According to r2SCAN-D4//ωB97X-D3(BJ), the reaction AsCl2Br(g) → AsCl2(g) + Br(g) (remark: not checked against measurements) has a bond dissociation energy at 0 K of 2.64 eV.